Computed values

When Ca2LaCu2GaO7 in Ima2 is calculated with r²SCAN+U, the average Bader volume of Ca is 12.3 Å^3, the average Bader volume of La is 17.1 Å^3, the average Bader volume of Cu is 10.0 Å^3, the average Bader volume of Ga is 9.2 Å^3 and the average Bader volume of O is 13.7 Å^3. When NaCaBe2(BO3)2F in Cc is calculated with DFT (r2SCAN), the average Bader volume of Na is 8.7 Å^3, the average Bader volume of Ca is 11.5 Å^3, the average Bader volume of Be is 1.3 Å^3, the average Bader volume of B is 1.6 Å^3, the average Bader volume of O is 15.2 Å^3 and the average Bader volume of F is 13.6 Å^3. When Er2NiAs2 in P6_3/mmc is calculated with DFT (r2SCAN), the average Bader volume of Er is 15.6 Å^3, the average Bader volume of Ni is 14.9 Å^3 and the average Bader volume of As is 26.8 Å^3. We ran DFT (r2SCAN) on CsCdP3O9 in Pnma and found that its average Bader volume of Cs is 34.9 Å^3, its average Bader volume of Cd is 14.4 Å^3, its average Bader volume of P is 3.0 Å^3 and its average Bader volume of O is 17.1 Å^3. When Sr2MgMoO6 in P2_1/c is calculated with DFT (r2SCAN), the average Bader volume of Sr is 15.8 Å^3, the average Bader volume of Mg is 4.4 Å^3, the average Bader volume of Mo is 8.2 Å^3 and the average Bader volume of O is 13.2 Å^3. When CaCo3(CO3)4 in P1 is calculated with r²SCAN+U, the average Bader volume of Ca is 12.1 Å^3, the average Bader volume of Co is 9.3 Å^3, the average Bader volume of C is 2.9 Å^3 and the average Bader volume of O is 12.9 Å^3. We ran r²SCAN+rVV10 on InZrS2 in P3m1 and found that its average Bader volume of In is 30.7 Å^3, its average Bader volume of Zr is 12.5 Å^3 and its average Bader volume of S is 26.0 Å^3. We ran DFT (r2SCAN) on TiTaPdPt in P4mm and found that its average Bader volume of Ti is 9.8 Å^3, its average Bader volume of Ta is 17.1 Å^3, its average Bader volume of Pd is 17.1 Å^3 and its average Bader volume of Pt is 20.4 Å^3. We ran DFT (r2SCAN) on L12 Ni3Sn and found that its average Bader volume of Ni is 11.8 Å^3 and its average Bader volume of Sn is 14.7 Å^3. When CaMg2Pd2 in I4/mmm is calculated with DFT (r2SCAN), the average Bader volume of Ca is 15.0 Å^3, the average Bader volume of Mg is 7.2 Å^3 and the average Bader volume of Pd is 37.4 Å^3. When Ta3V8Pt in R3m is calculated with DFT (r2SCAN), the average Bader volume of Ta is 17.3 Å^3, the average Bader volume of V is 12.5 Å^3 and the average Bader volume of Pt is 23.2 Å^3. When MgMn3Ru3As4 in P-6m2 is calculated with DFT (r2SCAN), the average Bader volume of Mg is 6.0 Å^3, the average Bader volume of Mn is 11.2 Å^3, the average Bader volume of Ru is 17.9 Å^3 and the average Bader volume of As is 18.8 Å^3. When CuNiSe2 in P-1 is calculated with DFT (r2SCAN), the average Bader volume of Cu is 13.6 Å^3, the average Bader volume of Ni is 11.6 Å^3 and the average Bader volume of Se is 23.3 Å^3. When Y2Nb2GeSi in P4mm is calculated with DFT (r2SCAN), the average Bader volume of Y is 17.4 Å^3, the average Bader volume of Nb is 17.8 Å^3, the average Bader volume of Ge is 28.1 Å^3 and the average Bader volume of Si is 27.7 Å^3. When La4MnSe7 in Cm is calculated with r²SCAN+rVV10, the average Bader volume of La is 22.0 Å^3, the average Bader volume of Mn is 13.2 Å^3 and the average Bader volume of Se is 33.5 Å^3. When La2Rh4AuSn3 in P-4m2 is calculated with DFT (r2SCAN), the average Bader volume of La is 22.3 Å^3, the average Bader volume of Rh is 21.6 Å^3, the average Bader volume of Au is 22.3 Å^3 and the average Bader volume of Sn is 20.4 Å^3. When Y3Os4Si12 in Cmce is calculated with DFT (r2SCAN), the average Bader volume of Y is 14.2 Å^3, the average Bader volume of Os is 21.8 Å^3 and the average Bader volume of Si is 14.7 Å^3. When PdPt2Ga2 in R-3m is calculated with DFT (r2SCAN), the average Bader volume of Pd is 15.3 Å^3, the average Bader volume of Pt is 18.8 Å^3 and the average Bader volume of Ga is 10.8 Å^3. We ran r²SCAN+rVV10 on C6H6N2O4 in Pc and found that its average Bader volume of C is 7.0 Å^3, its average Bader volume of H is 4.1 Å^3, its average Bader volume of O is 16.9 Å^3 and its average Bader volume of N is 12.2 Å^3. When CdCrO4 in C2/m is calculated with DFT (r2SCAN), the average Bader volume of Cd is 14.5 Å^3, the average Bader volume of Cr is 7.3 Å^3 and the average Bader volume of O is 16.2 Å^3. When Y4GeO8 in Pnma is calculated with DFT (r2SCAN), the average Bader volume of Y is 12.6 Å^3, the average Bader volume of Ge is 8.3 Å^3 and the average Bader volume of O is 14.6 Å^3. We ran r²SCAN+rVV10 on TlTbTe2 in R-3m and found that its average Bader volume of Tl is 31.8 Å^3, its average Bader volume of Tb is 18.5 Å^3 and its average Bader volume of Te is 43.2 Å^3. When Ni2Co3Te3O16 in Cm is calculated with r²SCAN+U, the average Bader volume of Ni is 9.1 Å^3, the average Bader volume of Co is 7.8 Å^3, the average Bader volume of Te is 8.9 Å^3 and the average Bader volume of O is 12.8 Å^3. We ran DFT (r2SCAN) on YIrB4 in Pbam and found that its average Bader volume of Y is 12.4 Å^3, its average Bader volume of Ir is 16.1 Å^3 and its average Bader volume of B is 8.3 Å^3. When La2NiRhSn4 in Amm2 is calculated with DFT (r2SCAN), the average Bader volume of La is 24.0 Å^3, the average Bader volume of Ni is 16.9 Å^3, the average Bader volume of Rh is 22.7 Å^3 and the average Bader volume of Sn is 26.6 Å^3. We ran DFT (r2SCAN) on Sr4SnSi3 in Pmm2 and found that its average Bader volume of Sr is 21.7 Å^3, its average Bader volume of Sn is 40.9 Å^3 and its average Bader volume of Si is 36.1 Å^3. We ran DFT (r2SCAN) on LaZn2InAl in I-4m2 and found that its average Bader volume of La is 23.8 Å^3, its average Bader volume of Zn is 20.1 Å^3, its average Bader volume of In is 24.2 Å^3 and its average Bader volume of Al is 17.6 Å^3. When Sc4CuC2S in P-6m2 is calculated with DFT (r2SCAN), the average Bader volume of Sc is 10.2 Å^3, the average Bader volume of Cu is 24.1 Å^3, the average Bader volume of C is 18.2 Å^3 and the average Bader volume of S is 23.2 Å^3. When Ag3FeF8 in P1 is calculated with r²SCAN+U, the average Bader volume of Ag is 18.1 Å^3, the average Bader volume of Fe is 7.3 Å^3 and the average Bader volume of F is 15.3 Å^3. We ran DFT (r2SCAN) on La2FeCoGe2C in Cm and found that its average Bader volume of La is 21.9 Å^3, its average Bader volume of Fe is 13.5 Å^3, its average Bader volume of Co is 14.1 Å^3, its average Bader volume of Ge is 23.3 Å^3 and its average Bader volume of C is 13.5 Å^3. When MnRh4Zn2Ge in P4/mmm is calculated with DFT (r2SCAN), the average Bader volume of Mn is 10.2 Å^3, the average Bader volume of Rh is 16.2 Å^3, the average Bader volume of Zn is 10.4 Å^3 and the average Bader volume of Ge is 12.1 Å^3. When C16H10HgN4S4 in C2 is calculated with r²SCAN+rVV10, the average Bader volume of Hg is 26.0 Å^3, the average Bader volume of C is 10.1 Å^3, the average Bader volume of N is 15.8 Å^3, the average Bader volume of H is 6.8 Å^3 and the average Bader volume of S is 25.8 Å^3.